Simulation summary

amorphous InGaZnO4, reaction In-O + H2O → In-OH + H-O of one molecule with one In-O bond, at one 2.1 Å bond picked for a low product, with the attacked In bonded to 5 O, and the leaving O to 2 In and 2 Zn at angles of 101°, 119° and 128° to the bond, before the molecule comes by r2SCAN+rVV10 (remark: a learned potential made the glass) => atoms-in-molecules (AIM) charge on the In undergoing attack 1.92 e, Bader charge on the leaving O atom -1.25 e
a-In₂O₃, reaction In-O + H2O → In-OH + H-O of one molecule with one In-O bond, at one 2.07 Å bond picked for a low transition state and for a low product, with the attacked In bonded to 5 O, and the leaving O to 3 In at angles of 90° and 143° to the bond, before the molecule comes by r2SCAN+rVV10 (remark: a learned potential made the glass) => atoms-in-molecules (AIM) charge on the In undergoing attack 1.91 e, Bader charge on the leaving O atom -1.28 e